Calculated properties

The reaction O-AlEt2* + N2H4 → O-AlEt(NHNH2)* + C2H6 (co-reactant's ligand exchange; following O-H* + AlEt3 → O-AlEt2* + C2H6; the grafted Al is bonded to one O and one OH of the surface) on α-cristobalite SiO₂(101) slab with 4.9 single Si–OH groups per square nanometer of surface (slab area 1.63 nm² per cell) was studied in RPBE//r2SCAN+rVV10 (remark: not checked against measurements; includes a rearrangement of the surface), where its adsorption energy before reaction (negative if bound) equals -0.79 eV.